[optB88-vdW] tetragonal VRh6Ga (space group P4/mmm), neutral missing rhodium atom (Va_Rh) (next to 2 Ga, 8 Rh and 2 V), 32-atom cell, from the pure elements (remark: doubtful: it includes the strain energy of another functional's geometry): ΔE_f = 1.83 eV
[r²SCAN] monoclinic SrZnC2N4 (space group P21/m), silicon atom occupying a carbon lattice site (Si_C) (site 1 of 2), 1 in 8: substitution energy = 1.85 eV
[r²SCAN] rhombohedral La8GeTe4S3 (space group R-3m), neutral missing tellurium atom (v_Te) (site 2 of 2), 32-atom cell: mean radial shift ⟨Δr⟩ of the defect's first neighbours (negative if inward) = -0.022 Å, largest displacement of a host atom = 0.060 Å
[r2SCAN+D3(BJ)-ATM] hexagonal InGaSTe (space group P-6m2), bismuth atom occupying a tellurium lattice site (Bi_Te), 1 in 8: substitution energy = 1.16 eV
[GGA-PBEsol] rhombohedral Ca3La2 (space group R-3m), (11-20)-oriented surface, 5.6 Å film: work function φ = 2.85 eV
[GGA-PBEsol] tetragonal MnGaGe (space group P4/nmm), nickel atom occupying a gallium lattice site (Ni_Ga), 1 in 8: density of states within about 0.4 eV of the Fermi energy = 0.496 states/eV per atom, spin polarization near E_F = -22.63 %, largest atomic spin magnetic moment = 2.047 Bohr magnetons
[r²SCAN] orthorhombic SrZn3 (space group Pmmn): lattice parameter a = 4.284 Å, length of lattice vector b = 6.918 Å, unit cell dimension c = 6.019 Å
[LDA] orthorhombic CdZn2S2Te (space group Imm2), bromine atom occupying a tellurium lattice site (Br_Te), 1 in 5 (remark: doubtful: it includes the strain energy of another functional's geometry): substitution energy = -0.38 eV
[GGA-PBEsol] Sc4STe5 (space group P-1), As substituting for Te (site 1 of 3), 1 in 15: density of states within about 0.4 eV of the Fermi energy = 0.339 states/eV per atom
[SOGGA] orthorhombic Ca2PtPd3Si4 (space group C222), germanium atom occupying a silicon lattice site (Ge_Si) (site 3 of 3), 1 in 12 (remark: doubtful: it includes the strain energy of another functional's geometry): substitution energy = 0.33 eV
[GGA-PBEsol] hexagonal TiNb2N3 (space group P-6m2): formation enthalpy = -1.54 eV atom⁻¹
[SCAN+rVV10] triclinic TaNbP4 (space group P-1) (remark: doubtful: it includes the strain energy of another functional's geometry): NbP2–TaP2 mixing energy (C2/m endmembers as reference) = -0.664 meV per atom
[PBEsol+D3] rhombohedral P4N3Cl11 (space group R3), oxygen atom occupying a nitrogen lattice site (O_N), 1 in 6 (remark: doubtful: it includes the strain energy of another functional's geometry): substitution energy = -0.52 eV
[r²SCAN] hexagonal BaCa3Se4 (space group P63/mmc), neutral missing selenium atom (v_Se) (next to 3 Ba and 3 Ca), 48-atom cell, from the pure elements: ΔE_f = 5.06 eV
[GGA-PBEsol] triclinic In7N6As (space group P1), sulfur atom occupying a nitrogen lattice site (S_N) (site 3 of 6), 1 in 12: substitution energy = -0.60 eV
[GGA-PBEsol] tetragonal Mg3YPd4 (space group P4/mmm), neutral missing yttrium atom (v_Y), 32-atom cell, from the pure elements: ΔE_f = 3.09 eV